{"formula": "NaCdBi", "sg": "P63mc", "xc": "r²SCAN+rVV10", "rigidity modulus [GPa]": 19, "Young's modulus E [GPa]": 48}
{"formula": "tetragonal Hf-Ti-Co-Pd compound Hf3Ti2Co2Pd13", "sg": "#123", "xc": "r²SCAN", "rigidity modulus [GPa]": 95, "Young's modulus E [GPa]": 244}